DFT results

Calculations on HfGe4SiN8 in No. 160 with SCAN+rVV10 yield a volume of 10.2 Å³/atom.

Calculations on Ta4W in No. 166 (-1.5% strain applied along the [11-20] axis) with DFT (PBEsol) yield a volume of 17.1 Å³/atom.

Calculations on TaMo2AlB8 in P6/mmm with AM05 yield a volume of 8.7 Å³/atom.

Calculations on V2Ru3Cu in P4/mmm with DFT (r2SCAN) yield a volume of 13.1 Å³/atom.

Calculations on ZrSc2Pt3Pd3In3 in No. 44 with MS0 yield a volume of 17.4 Å³/atom.

With r2SCAN+D4, we obtain for Sr2BiSbO6 in No. 12 a volume of 14.7 Å³/atom.

With DFT (PBEsol), we obtain for NaAg4Br5 in No. 139 a volume of 23.3 Å³/atom.

With PET-OMAD-S (machine-learned potential), we obtain for Ga3AlPAs3 in No. 160 (+2.4% isotropic strain within the (11-20) plane) a volume of 22.9 Å³/atom.